## reaction Ir(CH2CHCHCH2)(Cp)* → Ir(CH2CHCHCH2)* + (Cp)* on Ir(211) precovered with 7.7 O per nm², surface cell area 1.82 nm²
optB88-vdW//rev-vdW-DF2 results
remark: the same calculation in rev-vdW-DF2 missed its lab check on clean surfaces' barriers; the barrier may be too high, as the path starts above the reactants' lowest state; the clean surface was searched harder than the layer; DFT didn't follow the whole path; the clean surface's value is doubtful
ΔE_TS relative to the clean surface (gas-phase reference for both): 3.90 eV

## the reaction CH3CH(CH3)OH* → CH3CH(CH2)OH* + H* on Ru(0001) precovered with 1.9 (MeCp) per nm², 1.59 nm² cell
r2SCAN+rVV10//rev-vdW-DF2 results
remark: the same calculation in rev-vdW-DF2 missed its lab check on clean surfaces' barriers; the clean surface's cell may differ in width
ΔE_TS relative to the clean surface (gas-phase reference for both): 0.32 eV

## elementary step CH3CH2I* → CH3CHI* + H* on Cl-covered Rh(111) with 6.0 preadsorbed Cl atoms per nm², surface cell area 1.01 nm²
RPBE//rev-vdW-DF2 results
remark: the clean surface's value is doubtful
ΔE_TS relative to the clean surface (gas-phase reference for both): 1.16 eV